Computed values

Na [Im-3m], -2.25% biaxial strain in the (111) plane / HISS (remark: doubtful: the k-mesh, or the interpolation on it, may be too coarse) / energy relative to the unstrained cell 2.374 meV/atom
O$_{3}$Te [R$\bar{3}$c, #167], +0.8% uniaxial strain along [0001] / GGA-PBEsol / energy relative to the unstrained cell 0.404 meV/atom / uniaxial stress, positive in tension 1.436 GPa
Ga$_{2}$HfMgO$_{6}$ [R3, #146], +1.2% uniaxial strain along [11-20] / r²SCAN / energy relative to the unstrained cell 1.106 meV/atom / uniaxial stress, positive in tension 2.837 GPa
CdS$_{3}$SeZn$_{3}$ [R3m, #160], +4.5% shear strain between [0001] and [11-20] / GGA-PBEsol / energy relative to the unstrained cell 3.035 meV/atom / shear stress 1.016 GPa
AuCaSbSr [F$\bar{4}$3m, #216], +1.5% uniaxial strain along [100] / LDA / energy relative to the unstrained cell 1.052 meV/atom / uniaxial stress, positive in tension 0.895 GPa
layered LiNbO$_{2}$, +2.4% biaxial strain in the (11-20) plane, other dimensions held / r²SCAN / energy relative to the unstrained cell 12.20 meV/atom / mean in-plane stress, positive in tension 8.573 GPa
SiTe$_{2}$ [Ibam, #72], -1.5% biaxial strain in the (001) plane / LDA / energy relative to the unstrained cell 2.022 meV/atom / mean in-plane stress, positive in tension -0.615 GPa
CsK$_{2}$Sb [Fm$\bar{3}$m, #225], -3% biaxial strain in the (001) plane, other dimensions held / GGA-PBEsol / energy relative to the unstrained cell 7.988 meV/atom / mean in-plane stress, positive in tension -1.144 GPa
AgGaSe2O8 [C2/m], -2% biaxial strain in the (001) plane / MACE-MPA-0 (machine-learned potential) / energy relative to the unstrained cell 4.417 meV/atom / mean in-plane stress, positive in tension -2.381 GPa
Mg$_{3}$O$_{4}$Zn [Pm$\bar{3}$m, #221], -1.5% uniaxial strain along [111] / GGA-PBEsol / energy relative to the unstrained cell 2.238 meV/atom / uniaxial stress, positive in tension -4.548 GPa
BeSe [P4/nmm, #129], +1% uniaxial strain along [100], other dimensions held / GFN1-xTB (tight binding) / energy relative to the unstrained cell 0.629 meV/atom / uniaxial stress, positive in tension 1.054 GPa
SeTe$_{2}$ [P6$_{3}$mc, #186], +1% uniaxial strain along [1-100] / rVV10 / energy relative to the unstrained cell 0.424 meV/atom / uniaxial stress, positive in tension 0.430 GPa
Sn3GeSi [R3m], +1.8% shear strain between [1-100] and [0001] / MACE-MPA-0 (machine-learned potential) / energy relative to the unstrained cell 0.370 meV/atom / shear stress 0.221 GPa
Ga3VO7 [R3m], +1% biaxial strain in the (11-20) plane / GFN1-xTB (tight binding) / energy relative to the unstrained cell 1.280 meV/atom / mean in-plane stress, positive in tension 1.730 GPa
B4P3N [Imm2], +1% biaxial strain in the (010) plane / rVV10 / energy relative to the unstrained cell 5.112 meV/atom / mean in-plane stress, positive in tension 5.355 GPa
greenockite (CdS), -1% uniaxial strain along [1-100] / Stillinger-Weber (force field) / energy relative to the unstrained cell 0.819 meV/atom / uniaxial stress, positive in tension -1.058 GPa
Al$_{2}$Mg$_{2}$SeTe$_{4}$ [P$\bar{3}$m1, #164], +1% uniaxial strain along [1-100] / r2SCAN+D3(BJ) / energy relative to the unstrained cell 0.577 meV/atom / uniaxial stress, positive in tension 0.651 GPa
Cd$_{2}$P$_{4}$SiSn [I$\bar{4}$, #82], -2.4% biaxial strain in the (110) plane / PET-OMat-S (machine-learned potential) / energy relative to the unstrained cell 10.65 meV/atom / mean in-plane stress, positive in tension -3.036 GPa
rock-salt NTi [Fm$\bar{3}$m, #225], +2.4% biaxial strain in the (111) plane / GFN1-xTB (tight binding) / energy relative to the unstrained cell 13.19 meV/atom / mean in-plane stress, positive in tension 8.625 GPa
zinc-blende BeO, +2% biaxial strain in the (110) plane / GGA-PBEsol / energy relative to the unstrained cell 7.882 meV/atom / mean in-plane stress, positive in tension 9.828 GPa
FNa$_{3}$Te [Pm$\bar{3}$m, #221], -2.4% biaxial strain in the (001) plane / MACE-MPA-0 (machine-learned potential) / energy relative to the unstrained cell 6.221 meV/atom / mean in-plane stress, positive in tension -1.962 GPa
wurtzite CSi, +1.5% biaxial strain in the (11-20) plane / r²SCAN / energy relative to the unstrained cell 8.189 meV/atom / mean in-plane stress, positive in tension 8.349 GPa
AlGa$_{2}$InP$_{4}$ [P$\bar{4}$2m, #111], +1% biaxial strain in the (001) plane / GGA-PBEsol / energy relative to the unstrained cell 1.430 meV/atom / mean in-plane stress, positive in tension 1.163 GPa
In2Ga3As4Sb [R3m], +1% biaxial strain in the (0001) plane / GGA-PBEsol / energy relative to the unstrained cell 1.885 meV/atom / mean in-plane stress, positive in tension 1.144 GPa